Computed values

Calculations on ScTiN (F-43m) with r²SCAN yield an average volume per atom of 14.2 Å3/atom. With GGA-PBEsol, we obtain for Cu25As2Se10 (P1) a theoretical band gap of 0.00 eV. With r²SCAN, we obtain for a (001) slab of tetragonal Ni₃Al₂Ge (#123) (remark: on (001), O next to Ge, H to Ge and Ni) a dissociative adsorption barrier of gas-phase H₂O (r2SCAN) of 0.77 eV, a H₂O dissociation barrier relative to the adsorbed molecule at the r2SCAN level of 0.91 eV and a r2SCAN saddle-point energy for H₂O dissociation of 0.77 eV. Calculations on orthorhombic Ba₄Lu₆O₁₃ (#45) with r²SCAN yield a magnetic moment of 0.00 μB per atom. Calculations on a neutral missing silver atom (v_Ag) in orthorhombic Li₂AgAs (#63) with r2SCAN+rVV10 yield a net magnetic moment of the vacancy supercell relative to the pristine supercell of 0.00 μ_B. With r2SCAN+U, scaled to measurement, we obtain for zinc silicate phase IV a r2SCAN+U-derived photon energy of Mn(II) emission of 2.03 eV. Calculations on tetragonal CrAsO₄ (chromium(III) arsenate) (#109) with HSE yield a theoretical min. direct gap of 2.60 eV, a ρ_calc of 5.57 g/cm3 and a signed distance to the hull of all other phases (positive above) of 36 meV atom⁻¹. Calculations on hexagonal Zr₉N₁₀ (#194) with r²SCAN yield a K0 of 234 GPa. With r2SCAN+rVV10, we obtain for a (0001) slab of trigonal Bi₂Hf₅N₄ (#164) a γ_surf of 0.25 J/m^2. Calculations on monoclinic LaGeO₂N (#15) with derived from HSE06, and from the study of self-trapping (r2SCAN+rVV10, with the carrier's self-interaction removed), with any spin-orbit correction yield a theoretical energy gap, corrected for any spin-orbit coupling, minus the depth of the self-trapped hole (STH) state measured from the VBM of 3.37 eV. Calculations on a (103) slab of tetragonal CaEu₂Zn (#123) with r²SCAN yield an E_vac − EF of 2.75 eV. With r²SCAN, we obtain for tetragonal Mn₂FeN₃ (#139) a K0 of 204 GPa. With r²SCAN, we obtain for tetragonal CoPtN (#123) a maximum on-site magnetic moment of 1.43 μ_B, a magnetization of 0.00 T, a spin polarization ratio at the Fermi energy (absolute value) of 0.00 % and an energy by which FM order is favored over the best competing order of -32.4 meV per magnetic atom. With HSE, we obtain for monoclinic InGa₄As₅ (#4) a theoretical band gap of 1.20 eV. As measured, Ga0.8In0.2As (alloy, F-43m) has a band gap of 1.13 eV (film, 300 K, direct, epitaxial single crystal on (100) GaAs, n = 1e17 to 1e18 cm-3, electroreflectance). Calculations on rhombohedral TlGeF₃ (#160) with r2SCAN+rVV10 yield a theoretical band gap of 2.99 eV. Calculations on orthorhombic CeTm₂Co (#62) with r²SCAN yield an average volume per atom of 24.8 Å3/atom. Calculations on cubic CoSnGe (#216) with r²SCAN yield a magnetic moment of 0.00 μB per atom. With r2SCAN+rVV10, we obtain for orthorhombic Hf₂ZrGe₃Sb₂Te (#62) a ρ_calc of 9.12 g/cm3, a signed distance to the hull of all other phases (positive above) of 51 meV atom⁻¹, an E_coh per atom of 5.03 eV per atom and an electronic DOS g(EF) of 0.30 per eV per atom. Calculations on tetragonal HgZn₃Te₄ (#121) with r2SCAN+rVV10 yield a ρ_calc of 6.35 g/cm3, a signed distance to the hull of all other phases (positive above) of 5 meV atom⁻¹ and an E_coh per atom of 2.39 eV per atom. With r²SCAN, we obtain for Ni4VW3O16 (P2) a modulus of rigidity (G) of 70 GPa and an elastic modulus (E) of 186 GPa. With r2SCAN+rVV10, we obtain for orthorhombic Cs₃BiS₄ (#62) a ρ_calc of 4.17 g/cm3, a signed distance to the hull of all other phases (positive above) of 80 meV atom⁻¹ and an E_coh per atom of 3.13 eV per atom. Calculations on interstitial hydrogen (Hᵢ) in orthorhombic Sc₆Ti₂₀WC₂₆ (#44) with r²SCAN yield an Eb of one added H atom of 1.61 eV, a lattice volume expansion due to a single hydrogen interstitial of -0.6 Å^3 and a change in total magnetization of the cell upon insertion of one H atom of -1.02 μ_B. With r²SCAN, we obtain for rhombohedral Sc₄Zr₃WN₈ (#166) a ρ_calc of 6.84 g/cm3, an E_coh per atom of 6.83 eV per atom and an electronic DOS g(EF) of 0.28 per eV per atom. Calculations on orthorhombic BaLaGa₃O₇ (#35) with HSE yield a theoretical min. direct gap of 5.12 eV and a bandgap calculated with spin–orbit coupling (SOC) of 5.10 eV.